First-principles data

As vacancy near the interface of Al2O3 on cation-terminated In0.5Ga0.5As(001), 4.9 Å into the In0.5Ga0.5As from interface 1, the upper cation-terminated (001) face of In0.5Ga0.5As against Al2O3, at a site bonded to 2 Ga + 2 In / HSE (remark: one site in one model; one charge is only metastable; includes a wider rearrangement of the stack; this method missed its lab check) / transition level above valence band of In0.5Ga0.5As (+1/-1) 0.77 eV / transition level below conduction band of In0.5Ga0.5As (+1/-1) -0.25 eV / transition level above valence band of amorphous Al2O3 (+1/-1) 3.16 eV / transition level below conduction band of amorphous Al2O3 (+1/-1) 2.28 eV / transition level above valence band of In0.5Ga0.5As (-1/-2) 1.17 eV / transition level below conduction band of In0.5Ga0.5As (-1/-2) -0.65 eV
interstitial H atom near the interface of In0.5Ga0.5As strained in-plane to InP(001), 3.4 Å into the InP from interface 1, bonded to 1 P at charge +1, bonded to 1 In at charge -1 / r²SCAN (remark: one site in one model; one charge is only metastable; its depth differs with its charge; the same calculation in HSE06 missed its lab check) / transition level above valence band of In0.5Ga0.5As (+1/0) 0.87 eV / transition level above valence band of In0.5Ga0.5As (+1/-1) 0.59 eV / transition level above valence band of In0.5Ga0.5As (0/-1) 0.32 eV